Calculated properties

compound & system & method & remark & result \\
\hline
wurtzite GaN with As on 2.08% of the anion sites & stress-free, Ga48N47As cell, uniform polarization reversal through the layered hexagonal structure & r²SCAN & not checked against measurements & polarization switching barrier 495.6 meV per formula unit; ΔE(reversed − initial), same dopant site occupancy 0.0 meV per formula unit; spontaneous polarization Ps (half the switched charge along c) 132.1 μC/cm² \\
HfO2:La (Pca2₁, 12.5% cation-site substitution, 3.12% of O sites vacant for charge balance) & (001) film at -2% biaxial strain, one quasi-random Hf28La4O62 cell, uniform polarization reversal with oxygen crossing the cation planes, through Pbcm & HSE06 on r2SCAN+rVV10 geometries & not checked against measurements; the polar phase is strongly distorted & polarization switching barrier 191.9 meV per formula unit \\
polar orthorhombic (Pca21) Hf0.5Zr0.5O2 with Ca on 6.25% of the cation sites and compensating vacancies on 3.12% of the O sites & (001) film at 0% biaxial strain, one quasi-random Hf15Zr15Ca2O62 cell, uniform polarization reversal with the polar and spacer layers swapping roles & r2SCAN+rVV10 & not checked against measurements & polarization switching barrier 57.7 meV per formula unit; ΔE(reversed − initial), same dopant site occupancy 44.1 meV per formula unit; spontaneous polarization Ps (half the switched charge along c) 44.7 μC/cm² \\
HfO2:Tm (Pca2₁, 6.25% cation-site substitution, 1.56% of O sites vacant for charge balance) & stress-free, one quasi-random Hf30Tm2O63 cell, uniform polarization reversal with the polar and spacer layers swapping roles & r²SCAN & not checked against measurements; another path to the same state is lower & polarization switching barrier 71.3 meV per formula unit \\
Pca2₁ HfO2 with Sc on 6.25% and V on 6.25% of the cation sites & stress-free, one quasi-random Hf28Sc2V2O64 cell, lowest unconstrained path found for polarization reversal in 32 formula units & HSE06 on r2SCAN+rVV10 geometries & not checked against measurements & polarization switching barrier 19.0 meV per formula unit \\
wurtzite AlN with Mg on 12.5% of the cation sites and Hf on 12.5% of the cation sites, with the dopants confined to every second basal plane & stress-free, Al36Mg6Hf6N48 cell, uniform polarization reversal through the layered hexagonal structure & PBEsol & not checked against measurements & polarization switching barrier 113.7 meV per formula unit; ΔE(reversed − initial), same dopant site occupancy -0.1 meV per formula unit; spontaneous polarization Ps (half the switched charge along c) 122.8 μC/cm² \\
lithium- and titanium-codoped wurtzite GaN, with 12.5% and 25% of cation sites occupied, respectively & stress-free, one quasi-random Ga30Ti12Li6N48 cell, uniform polarization reversal through the layered hexagonal structure & r²SCAN & not checked against measurements & polarization switching barrier 181.8 meV per formula unit; ΔE(reversed − initial), same dopant site occupancy -5.5 meV per formula unit; spontaneous polarization Ps (half the switched charge along c) 122.2 μC/cm² \\
ZrO2:Sc (Pca2₁, 12.5% cation-site substitution, 3.12% of O sites vacant for charge balance) & (001) film at 0% biaxial strain, one quasi-random Zr28Sc4O62 cell, lowest unconstrained path found for polarization reversal in 32 formula units & r²SCAN & not checked against measurements & polarization switching barrier 12.5 meV per formula unit \\
HfO2:Sc (Pca2₁, 6.25% cation-site substitution, 1.56% of O sites vacant for charge balance) & (111) film at +2% biaxial strain, one quasi-random Hf30Sc2O63 cell, uniform polarization reversal with the polar and spacer layers swapping roles & r²SCAN & not checked against measurements; another path to the same state is lower & polarization switching barrier 51.0 meV per formula unit \\
Pca2₁ Hf0.5Zr0.5O2 with Zn on 6.25% and W on 6.25% of the cation sites & stress-free, one quasi-random Hf14Zr14Zn2W2O64 cell, uniform polarization reversal with the polar and spacer layers swapping roles & r²SCAN & not checked against measurements; another path to the same state is lower & polarization switching barrier 45.7 meV per formula unit \\
Pca2₁ HfO2 with Y on 3.12% and V on 3.12% of the cation sites & stress-free, one quasi-random Hf30YVO64 cell, uniform polarization reversal with the polar and spacer layers swapping roles & r2SCAN+rVV10 & not checked against measurements; another path to the same state is lower & polarization switching barrier 71.6 meV per formula unit \\
polar Pca2₁ phase of Hf0.75Zr0.25O2 with 3.12 cat.% Ge & stress-free, one quasi-random Hf23Zr8GeO64 cell, uniform polarization reversal with the polar and spacer layers swapping roles & r²SCAN & not checked against measurements; another path to the same state is lower & polarization switching barrier 46.3 meV per formula unit \\
Hf0.5Zr0.5O2:Lu (Pca2₁, 6.25% cation-site substitution, 1.56% of O sites vacant for charge balance) & (001) film at -2% biaxial strain, one quasi-random Hf15Zr15Lu2O63 cell, lowest unconstrained path found for polarization reversal in 32 formula units & r²SCAN & not checked against measurements; the path passes a structure below both polar states & polarization switching barrier 28.4 meV per formula unit \\
HfO2:Y (Pca2₁, 6.25% cation-site substitution, 1.56% of O sites vacant for charge balance) & (001) film at -1% biaxial strain, one quasi-random Hf30Y2O63 cell, uniform polarization reversal with the polar and spacer layers swapping roles & PBEsol & not checked against measurements & polarization switching barrier 63.5 meV per formula unit; ΔE(reversed − initial), same dopant site occupancy 20.1 meV per formula unit; spontaneous polarization Ps (half the switched charge along c) 52.0 μC/cm² \\
calcium- and hafnium-codoped wurtzite Al0.75Sc0.25N, with 8.33% and 8.33% of cation sites occupied, respectively & stress-free, one quasi-random Al28Sc12Hf4Ca4N48 cell, uniform polarization reversal through the layered hexagonal structure & PBEsol & not checked against measurements & polarization switching barrier 49.2 meV per formula unit; ΔE(reversed − initial), same dopant site occupancy 9.1 meV per formula unit; spontaneous polarization Ps (half the switched charge along c) 99.0 μC/cm² \\
polar Pca2₁ phase of HfO2 with 6.25 cat.% Sn & (111) film at 0% biaxial strain, one quasi-random Hf30Sn2O64 cell, uniform polarization reversal with the polar and spacer layers swapping roles & r²SCAN & not checked against measurements & polarization switching barrier 49.8 meV per formula unit; ΔE(reversed − initial), same dopant site occupancy 0.0 meV per formula unit; spontaneous polarization Ps (half the switched charge along c) 50.2 μC/cm² \\
polar orthorhombic (Pca21) Hf0.5Zr0.5O2 with Ce on 12.5% of the cation sites & (001) film at +2% biaxial strain, one quasi-random Hf14Zr14Ce4O64 cell, uniform polarization reversal with oxygen crossing the cation planes, through Pbcm & PBEsol & not checked against measurements & polarization switching barrier 154.2 meV per formula unit; ΔE(reversed − initial), same dopant site occupancy 0.1 meV per formula unit; spontaneous polarization Ps (half the switched charge along c) 73.3 μC/cm² \\
zinc- and titanium-codoped wurtzite GaN, with 16.7% and 16.7% of cation sites occupied, respectively & (0001) film at 0% biaxial strain, one quasi-random Ga32Zn8Ti8N48 cell, uniform polarization reversal through the layered hexagonal structure & LDA & not checked against measurements & polarization switching barrier 402.5 meV per formula unit; ΔE(reversed − initial), same dopant site occupancy -0.7 meV per formula unit; spontaneous polarization Ps (half the switched charge along c) 132.6 μC/cm² \\
wurtzite AlN containing 33.3 at.% yttrium relative to total cations & (0001) film at +2% biaxial strain, one quasi-random Al32Y16N48 cell, uniform polarization reversal through the layered hexagonal structure & r2SCAN+rVV10 & not checked against measurements & polarization switching barrier 235.3 meV per formula unit; ΔE(reversed − initial), same dopant site occupancy 0.7 meV per formula unit \\
sodium- and aluminum-codoped wurtzite ZnO, with 25% and 25% of cation sites occupied, respectively & stress-free, one quasi-random Zn24Na12Al12O48 cell, uniform polarization reversal through the layered hexagonal structure & LDA & not checked against measurements & polarization switching barrier 37.6 meV per formula unit; ΔE(reversed − initial), same dopant site occupancy -9.6 meV per formula unit; spontaneous polarization Ps (half the switched charge along c) 81.4 μC/cm² \\
wurtzite GaN with Ca on 12.5% of the cation sites and Sn on 12.5% of the cation sites & stress-free, one quasi-random Ga36Ca6Sn6N48 cell, lowest unconstrained path found for polarization reversal in 48 formula units & HSE06 on r2SCAN+rVV10 geometries & not checked against measurements & polarization switching barrier 78.7 meV per formula unit \\
HfO2:Y (Pca2₁, 12.5% cation-site substitution, 3.12% of O sites vacant for charge balance) & (001) film at -2% biaxial strain, one quasi-random Hf28Y4O62 cell, uniform polarization reversal with the polar and spacer layers swapping roles & r²SCAN & not checked against measurements; includes an atom's hop to another site & polarization switching barrier 56.1 meV per formula unit; ΔE(reversed − initial), same dopant site occupancy 40.8 meV per formula unit; spontaneous polarization Ps (half the switched charge along c) 45.7 μC/cm² \\
wurtzite ZnO with Ca on 25% of the cation sites & (0001) film at -1% biaxial strain, one quasi-random Zn36Ca12O48 cell, lowest unconstrained path found for polarization reversal in 48 formula units & HSE06 on r2SCAN+rVV10 geometries & not checked against measurements & polarization switching barrier 37.3 meV per formula unit \\
Pca2₁ ZrO2 with Mg on 6.25% and Ta on 12.5% of the cation sites & stress-free, one quasi-random Zr26Ta4Mg2O64 cell, uniform polarization reversal with the polar and spacer layers swapping roles & PBEsol & not checked against measurements; the band's highest image may be no saddle; another path to the same state is lower & polarization switching barrier 43.8 meV per formula unit \\
lithium- and vanadium-codoped wurtzite AlN, with 8.33% and 8.33% of cation sites occupied, respectively & stress-free, one quasi-random Al40Li4V4N48 cell, lowest unconstrained path found for polarization reversal in 48 formula units & PBEsol & not checked against measurements; a structure has almost no gap, so the k-mesh may be too coarse; an electronic state is unsure & polarization switching barrier 63.9 meV per formula unit \\
magnesium- and titanium-codoped wurtzite AlN, with 8.33% and 8.33% of cation sites occupied, respectively & (0001) film at +2% biaxial strain, one quasi-random Al40Mg4Ti4N48 cell, uniform polarization reversal through the layered hexagonal structure & r²SCAN & not checked against measurements & polarization switching barrier 191.5 meV per formula unit; ΔE(reversed − initial), same dopant site occupancy 5.4 meV per formula unit; spontaneous polarization Ps (half the switched charge along c) 118.7 μC/cm² \\
beryllium- and germanium-codoped wurtzite GaN, with 25% and 25% of cation sites occupied, respectively & stress-free, one quasi-random Ga24Be12Ge12N48 cell, uniform polarization reversal through the layered hexagonal structure & LDA & not checked against measurements & polarization switching barrier 455.1 meV per formula unit; ΔE(reversed − initial), same dopant site occupancy 8.4 meV per formula unit; spontaneous polarization Ps (half the switched charge along c) 145.5 μC/cm² \\
lithium- and boron-codoped wurtzite ZnO, with 4.17% and 4.17% of cation sites occupied, respectively & stress-free, one quasi-random Zn44Li2B2O48 cell, uniform polarization reversal through the layered hexagonal structure & r²SCAN & not checked against measurements & polarization switching barrier 126.8 meV per formula unit; ΔE(reversed − initial), same dopant site occupancy -2.1 meV per formula unit; spontaneous polarization Ps (half the switched charge along c) 87.2 μC/cm² \\
polar o-phase Hf0.5Zr0.5O2 (Pca21, No. 29) with anion-site fractions of 1.56% N and 1.56% F & stress-free, one quasi-random Hf16Zr16O62NF cell, uniform polarization reversal through the tetragonal structure & r2SCAN+rVV10 & not checked against measurements & polarization switching barrier 63.9 meV per formula unit; ΔE(reversed − initial), same dopant site occupancy 2.2 meV per formula unit; spontaneous polarization Ps (half the switched charge along c) 52.1 μC/cm² \\
polar o-phase Hf0.5Zr0.5O2 (Pca21, No. 29) with anion-site fractions of 3.12% N and 3.12% F & stress-free, one quasi-random Hf16Zr16O60N2F2 cell, uniform polarization reversal with the polar and spacer layers swapping roles & LDA & not checked against measurements & polarization switching barrier 74.8 meV per formula unit; ΔE(reversed − initial), same dopant site occupancy 51.4 meV per formula unit; spontaneous polarization Ps (half the switched charge along c) 52.6 μC/cm² \\
polar orthorhombic (Pca21) HfO2 with Al on 6.25% of the cation sites and V on 6.25% of the cation sites & stress-free, one quasi-random Hf28Al2V2O64 cell, uniform polarization reversal with oxygen crossing the cation planes, through Pbcm & r²SCAN & not checked against measurements & polarization switching barrier 155.5 meV per formula unit; ΔE(reversed − initial), same dopant site occupancy -10.2 meV per formula unit; spontaneous polarization Ps (half the switched charge along c) 93.3 μC/cm² \\
ZrO2:Ca (Pca2₁, 6.25% cation-site substitution, 3.12% of O sites vacant for charge balance) & (001) film at +2% biaxial strain, one quasi-random Zr30Ca2O62 cell, uniform polarization reversal with the polar and spacer layers swapping roles & PBEsol & not checked against measurements; the polar phase is strongly distorted & polarization switching barrier 22.1 meV per formula unit; ΔE(reversed − initial), same dopant site occupancy 20.0 meV per formula unit; spontaneous polarization Ps (half the switched charge along c) 35.2 μC/cm² \\